DFT results

| formula | symmetry | case | method | remark | mean electron effective mass [m_e] |
|---|---|---|---|---|---|
| NaNbO3 | Pm-3m, #221 | - | HSE | doubtful | 0.41 |
| C8H6Te2 | P2_1/c, #14 | under 1 GPa pressure | rVV10 | doubtful | 1.76 |
| 2H-AlP | - | (0001) plane strained biaxially by -2.25%, remaining dimensions unchanged | DFT-LDA | doubtful | 0.37 |
| half-Heusler ThRhSb | - | - | GGA-PBEsol | - | 0.32 |
| rhombohedral KNbO3 | - | -1.5% biaxial strain parallel to (11-20) | SCAN+rVV10 | - | 0.54 |
| LaCrSe3 | R-3 | - | r²SCAN | doubtful: the gap is so narrow that the bands may be inverted | 0.63 |
| LiLa2AuO2S2 | P-4m2, #115 | - | DFT-LDA | - | 0.33 |
| SrTeWO6 | P3, #143 | - | HSE | - | 2.04 |